Calculated properties

At the r2SCAN level, an O atom (bonded to 2 In and 1 Zn; 3.47 Å from the defect) at an O vacancy holding one H (charge -1; as H on metal; the missing O was bonded to 3 In and 1 Zn; nearest metals Zn at 1.7 Å, In at 1.9 Å, In at 2.7 Å, Zn at 3.1 Å and In at 3.2 Å) in amorphous oxide with a metal composition of In:Ga:Zn = 5:1:6 (remark: not checked against measurements; a learned potential made the glass; metals trap two of the electrons, and in HSE06 such forms are almost never as stable as charge +1; without the cell's charged background, about 0.2 eV higher per unit of positive charge; with the core hole its sign may differ) shows an initial-state O 1s core-level binding energy shift relative to the O average in the defect-free film of -0.13 eV and an O 1s binding energy shift in the initial-state approximation, relative to the same atom without the defect of 0.17 eV.